formula  space group  system  functional  remark  result
tantalum aluminum carbide (Ta2AlC)  P63/mmc  Be_C  DFT-r2SCAN  -  magnetic moment of Be 0 μB; relaxation volume 5.0 Å³; shortest Be-Ta distance 2.24 Å
added Be atom in a-TaC  -  relaxed from the largest voids, site-averaged  DFT-r2SCAN  a learned potential made the glass  magnetic moment of Be (at rest) 0 μB; distance from Be to its nearest atom (at rest) 1.79 Å